Formula  System  Functional  Remark  Result
melt-quenched amorphous InGaZnO4 (quench rate 270 K/ps)  In atom (bonded to 6 O; 2.73 Å from the defect) at interstitial H (charge +1; as a hydroxyl; nearest metals Ga at 2.4 Å, Zn at 2.6 Å, Ga at 2.6 Å, In at 2.7 Å and In at 2.7 Å)  HSE06 on r2SCAN geometries  such values missed their lab check, which had only other elements; a learned potential made the glass; the sign means little, as η is near 1  quadrupole coupling constant C_Q of ¹¹⁵In 226 MHz
hydroxylated α-Al2O3(0001) termination with 15.3 μ-OH/nm²  O atom (in Cl2HHfO; bonded to H and Hf; accepting an H bond from O) of the adsorbed product of the step O-HfCl3* + H2O → O-HfCl2(OH)* + HCl (earlier: HfCl4 binds at O-H and loses Cl as HCl), coverage 0.73 per nm²  r2SCAN ΔSCF on r2SCAN+rVV10 geometries  not checked against measurements; the product may have lower forms  XPS chemical shift of O 1s vs. O bonded to 2 H in H2O(g) -4.10 eV; O 1s initial-state shift vs. O bound to 2 H in H2O(g) -1.31 eV; O 1s BE shift due to final-state effects, referenced to O with 2 bonded H neighbors in H2O vapor -2.79 eV
dried a-SiO2 substrate with strained Si exposed at the surface and free OH at 1.4 groups/nm²  reaction O-H* + Ge2H6 → O-GeH3* + GeH4, 1.45 nm² cell  optB88-vdW//r2SCAN+rVV10  not checked against measurements; one patch of a glass that a learned potential made; the slab has a lower form  final-state energy with products adsorbed, relative to reactants at infinite separation -0.47 eV; ΔEr for non-interacting reactants going to non-interacting products -0.12 eV; energy of desorption of the volatile product 0.35 eV
monolayer H-terminated Si(111) (one H per top Si atom) after adsorbing 1.7 HF molecules per nm²  reaction HF(g) → HF(surface, split or whole), 1.15 nm² cell  r2SCAN+rVV10  this method missed its lab check on metals; a rebuilt layer, which a real surface needn't reach  ΔEr averaged over coverage from 0 to this value -0.91 eV; average reaction energy from 0.9 per nm² to this coverage -1.34 eV
clean m-HfO2(001)  surface Hf atom (bonded to 5 O, and to 2 F of the adsorbate; 1.2 Å below the adsorbate-free surface's top heavy atom) beside reacted WF6 (split into F5OW (with O from the slab, on Hf) and F (on Hf)), coverage 0.95 per nm²  PBEsol ΔSCF on r2SCAN+rVV10 geometries  its lab check passed, but had no case like this; the surface is metastable, as it has a lower form; its calibration, in a metal, may not carry over; other products may be lower; less sure for a transition metal in a compound  Hf 4f7/2 binding energy (referenced to the vacuum level of the adsorbate-free surface, calibrated to one measured line) 22.23 eV
bare Ru(0001)  band of the antisymmetric deformation of CH3 bonded to N (mixed with the umbrella of CH3 bonded to N; the higher in wavenumber of 2 such; 15 modes per cell) at the reacting site after the step Hf(NMe2)4 → Hf(NMe2)3* + NMe2*, 1.0 nm² cell  PBEsol  not checked against measurements; the product may have lower forms  infrared intensity per cell for polarization perpendicular to the surface 11 km/mol
tantalum vacancy on the Si/Ta-terminated (101) face of Ta2Si in the CuAl2 structure  ideal cut, lowest-energy termination  RPBE + transition-state theory with r2SCAN vibrations  the same calculation in r2SCAN missed its lab check on pure metals' adatoms; uses lower magnetic states in which it wasn't relaxed; this ideal face wouldn't be stable in equilibrium  base-10 logarithm of the defect diffusion coefficient (cm²/s) parallel to [-1-11] at 300 °C -22.8
B3 aluminum antimonide  Sn at the Sb position, charge -1, no free-carrier scattering, 1e20 defects/cm³  r2SCAN + T-matrix and Boltzmann transport  this method missed its lab check on dopants that give free carriers; the defect's scattering is probably a little low; the change in the bonds probably reaches beyond the atoms calculated  average rate of phonon scattering by defects at 0.5 THz 0.0045 ns⁻¹; average rate of phonon scattering by defects at 1 THz 0.082 ns⁻¹; average rate of phonon scattering by defects at 1.5 THz 1.3 ns⁻¹; average rate of phonon scattering by defects at 2 THz 12 ns⁻¹; average rate of phonon scattering by defects at 3 THz 12 ns⁻¹